Computed values

* thermally activated (plasma-free) ALD of IrAl on IrAl(110) exposing both Al and Ir, exposures in the order IrCl(CO)₃, AlCl₃, H₂, doses: 10 Pa for 2 s then 100 Pa for 10 s then 100 Pa for 10 s, with 5 s purges: a mean-field microkinetic model on r²SCAN+rVV10//rev-vdW-DF2 (worse than guessing on published processes) (remark: this model missed its lab check; growth from the precursor alone may be false; the model has no sink for the precursor's carbon, so any that stays limits growth; saturation is unsure, as dense layers rebuild the surface; unlimited, CVD-like growth from an endless supply of gas, off the film's composition) net Al GPC at 400 °C 0.027 atoms/nm², net Ir GPC at 400 °C 130 atoms/nm²
* H-terminated Si(100)-(2×1) (one H per dimer atom), O atom (in C11H21O2; bonded to H and C; donating an H bond to O) of reacted 2,2,6,6-tetramethyl-3,5-heptanedione (enol) (turned into C11H21O2 (with H from the slab, on Si)), coverage 0.42 per nm²: HSE06 ΔSCF on r²SCAN+rVV10 geometries (remark: its lab check passed, but had no case like this; other products may be lower) O 1s BE (vs. E_vac of the adsorbate-free surface, one-point calibration to experiment) 537.21 eV
* the gas-phase ion-pair formation e⁻ + Te(SiMe3)F → TeF⁻ + SiMe3⁺ + e⁻: B2GP-PLYP-D3(BJ)//ωB97X-D3(BJ) (remark: not checked against measurements) minimum energy thermochemically required for the reaction at 0 K 6.94 eV
* aqueous cleavage of the Si-O bond of SiF3-OSO2OH (a cluster model of SiO2 in sulfuric acid) by water, 3 further explicit waters, in pure water, associative path: ωB97M-V/C-PCM//B3LYP-D4 (remark: this method missed its lab check) Δ‡G at 25 °C (greatest increase from the reactants or any preceding local minimum) 25.7 kJ mol⁻¹, log₁₀(k_TST/s⁻¹) per bond (pure H₂O, 25 °C) 8.3
* gas-phase dissociative electron attachment e⁻ + AgCl(CNMe) → Ag(CNMe)⁻ (as loosely held pieces) + Cl, CNMe: methyl isocyanide: ωB97M-V//ωB97X-D3(BJ) (remark: not checked against measurements) minimum energy thermochemically required for the reaction at 0 K 3.33 eV
* interstitial H in amorphous In-Ga-Zn oxide (In:Ga:Zn = 3:2:1), 174-atom sample no. 6, Fermi level at the conduction band minimum, against ½H2: DFT-HSE06 (remark: a learned potential made the glass; not checked against measurements) lowest defect formation energy over all sites, charge state +1 -1.23 eV, E_form at the most stable site (q = -1, hydride only for q = -1) 0.83 eV, ΔE_f of OH adjacent to two trapped electrons at its lowest-energy site (q = -1) 0.12 eV
* reaction Ni(cyclo[CCHCHCHCH])(Cp)* → Ni(Cp)* + cyclo[CCHCHCHCH]* on Si-terminated NiSi2(111): harmonic transition-state theory on r²SCAN+rVV10//rev-vdW-DF2 (remark: the same calculation in rev-vdW-DF2 missed its lab check on barriers) log10(k_f/s⁻¹) at 200 °C 9.6, log10(k_f/s⁻¹) at 300 °C 10.0, log10(k_f/s⁻¹) at 400 °C 10.3, log10 of the reverse rate coefficient in s⁻¹ per surface site at 300 °C, for unit coverages of the reacting species 3.4
* bare Mo(110) versus amorphous Ta2O5 with 4.7 OH per nm², initial uptake of MoCl5 after the inhibitor pyridine (100 Pa; a full layer wherever it stays), precursor at 10 Pa: transition-state theory on rev-vdW-DF2//r²SCAN+rVV10 (no better than guessing on published processes) (remark: this method missed its lab check on sticking probabilities; first steps on ideal surfaces, not a film's selectivity; one patch of a glass that a learned potential made; the limits are for a further step that takes 1 s or no time; the slab has a lower form; this approach missed its lab check on selectivity; uptake on Mo(110) may be too high; uptake on Ta2O5 may be too high) lower bound on the base-10 logarithm of the uptake rate on Mo(110) relative to Ta₂O₅ at 400 °C -6.6, lower bound on the base-10 logarithm of the uptake rate on Mo(110) relative to Ta₂O₅ at 550 °C -8.6, upper bound on log10 of the uptake-rate ratio, Mo(110) to Ta₂O₅, at 400 °C 0.0, upper bound on log10 of the uptake-rate ratio, Mo(110) to Ta₂O₅, at 550 °C 0.0
* bare Cu(111) surface, reaction Mo(MeCp)(CO)2(NO) → O* + C8H7MoNO2* (Mo(MeCp)(CO)2(NO) = dicarbonyl(methylcyclopentadienyl)(nitrosyl)molybdenum), 0.88 nm² cell, gas at 10 Pa: transition-state theory on rev-vdW-DF2//r²SCAN+rVV10 (remark: this method missed its lab check on sticking probabilities; with estimated vibrations) activation energy of the reaction from the adsorbed state, from the local Arrhenius slope at 250 °C 0.81 eV, log10 k_fwd (k_fwd in s⁻¹, adsorbed reactant) at 250 °C 4.6, base-10 logarithm of the reverse rate coefficient in s⁻¹ at 250 °C -3.2, log10 of the reaction probability per surface collision at 250 °C -7.1
* wurtzite AlN, pair made of O replacing N and O replacing N, charge -2, atom: O with 3 Al at 1.72 to 1.84 Å, part of the defect: HSE06 ΔSCF on r²SCAN geometries (remark: such values missed their lab check) O 1s BE shift referenced to the oxygen-on-nitrogen defect with charge +1 -4.61 eV
* SiIN(CH3)2 adsorbed on Si-terminated Mo3Si(110): r²SCAN+rVV10//rev-vdW-DF2 (remark: the same calculation in rev-vdW-DF2 missed its lab check) formation energy with respect to gaseous CH₄, NH₃, SiH₄, HI and H₂ -0.72 eV
* Cl⁻ formation from gaseous CCl₂ by electron-induced ion-pair dissociation, leaving CCl⁺: B2GP-PLYP-D3(BJ)//ωB97X-D3(BJ) (remark: not checked against measurements) minimum energy thermochemically required for the reaction at 0 K 8.59 eV
* amorphous In-Ga-O with In:Ga = 1:5, O atom (bonded to 3 Ga at 1.88 to 1.89 Å), defect-free, quenched sample 1: LAK on r²SCAN geometries (remark: such values missed their lab check; a learned potential made the glass) ¹⁷O QCC (C_Q) 5.25 MHz
* regular Si-N bond near the interface of Si3N4 on the polar faces of GaN, 1.1 Å into the amorphous Si3N4 from interface 2, the N face, (000-1), of GaN against Si3N4, total charge 0, reaction: Si-N + HF → Si-F + H-N: RPBE (remark: one path at one site in one model; the bonds that change differ from those named; may include a change elsewhere in the stack; not checked against measurements) energy change from the isolated neutral site and gaseous HF to the initial state 0.07 eV, apparent reaction barrier measured from the isolated neutral site and gaseous HF 3.20 eV, ΔE_FS vs. neutral site + HF(g) 0.34 eV
* gaseous ScCp, name: (cyclopentadienyl)scandium: ωB97M-V without VV10//ωB97X-D3(BJ) dipole moment μ 0.34 D
* bare W(110) surface, reaction Mo(cht)(CO)3 → Mo(cht)(CO)2* + CO* (Mo(cht)(CO)3 = tricarbonyl(cycloheptatriene)molybdenum), 1.13 nm² cell: optB88-vdW//r²SCAN+rVV10 (remark: not checked against measurements) ΔE, separated reactants → adsorbed products, annealed surface -5.63 eV